Sn7TiMg8N16 in P1
functional: r2SCAN with the gap of HSE06, with independent particles
film extinction coefficient at 193 nm: 1.22
thin-film refractive index (n) at λ = 193 nm: 2.35

W4AlLiSi7N16 in R3m, temperature: 300
functional: Boltzmann equation in r2SCAN
mean phonon thermal conductivity at 300 K calculated with the r2SCAN functional: 91.3 W/m-K
average frequency-normalised phonon linewidth at 300 K (Boltzmann transport, r2SCAN): 0.55 %
wave-like tunneling fraction of the lattice thermal conductivity at 300 K from the Boltzmann transport equation with r2SCAN: 1.24 %

Ni3GeO5 in C2/m
functional: r2SCAN+U
formation energy per atom: -1.4 eV atom⁻¹

SnZnAg2TeS3 in Cm
functional: r2SCAN+rVV10
wavenumber of the softest optical phonon: 38 cm⁻¹
ω_max(Γ) with LO–TO splitting: 352 cm⁻¹

BeO in F-43m, temperature: 300, grain: 20
functional: r2SCAN
κL along the highest-κ direction at 300 K (r2SCAN, BTE): 458.46 W/m-K
r2SCAN-BTE orientationally averaged lattice thermal conductivity at 300 K in the isotopically pure limit: 468.40 W/m-K
r2SCAN BTE 4ph share of heat-carrying phonon scattering at T = 300 K: 5.2 %
phonon mean-free-path at a normalised accumulated thermal conductivity of 0.5 at 300 K (Peierls–Boltzmann equation, r²SCAN): 113.5 nm
lattice thermal conductivity κa at 300 K from r2SCAN BTE calculations: 458.46 W/m-K
κL along b at 300 K (r2SCAN, phonon BTE): 458.46 W/m-K
experiment: BeO (bromellite, P63mc): thermal conductivity 370 W/(m K) (in the basal plane)

InCoMg in P4_2/mmc
functional: r2SCAN
formation energy per atom: 0.0 eV atom⁻¹

MgTlSb in P4/nmm
functional: r2SCAN+rVV10
V/N: 29 Å^3/atom

α-GeSe in Pnma
functional: r2SCAN+D4
G: 20 GPa
Young's modulus of elasticity: 47 GPa

Sn2CdO5 in C2/c
functional: r2SCAN+rVV10
formation energy per atom: -1.7 eV atom⁻¹

AlInO3 (10-11) in P6_3/mmc
functional: r2SCAN+rVV10
γ_surf: 1.7 J/m^2

calcite-type CrBO3, temperature: 300, grain: 20
functional: Boltzmann equation in r2SCAN
average frequency-normalised phonon linewidth at 300 K (Boltzmann transport, r2SCAN): 0.58 %
wave-like tunneling fraction of the lattice thermal conductivity at 300 K from the Boltzmann transport equation with r2SCAN: 0.79 %

VTl3O4 in P6_3
functional: r2SCAN
net magnetization: 0.0 μB per atom

GaAs3 in R3m, (01-12) surface
functional: r2SCAN+rVV10
γ_surf: 0.4 J/m^2

Ni2CoFe in P4_2/mmc
functional: r2SCAN
density: 8.89 g cm⁻³
formation energy with respect to competing phases: 25 meV per atom
cohesive energy per atom: 4.76 eV atom⁻¹
density of states at the Fermi level: 0.55 per eV per atom

Li5CuO3 in P3m1
functional: r2SCAN+U
K0: 92 GPa

NbTiO4 in C2/m
functional: r2SCAN+U
formation energy per atom: -3.1 eV atom⁻¹